* ordered Sc$_{0.25}$In$_{0.25}$Al$_{0.5}$N (P3m1), neutral Li in an interstitial position (Li$_{i}$), 32-atom supercell: DFT-LDA (remark: doubtful) net spin magnetisation per cell 0.001 Bohr magnetons, highest spin magnetic moment among all atomic sites 0.000 Bohr magnetons
* Al$_4$CaMg (F$\bar{4}$3m), Sr at the Ca position (Sr$_{Ca}$), 1/8 substitution: OFR2 (remark: doubtful) average DOS within approximately ±0.4 eV of the Fermi level 0.520 states/eV per atom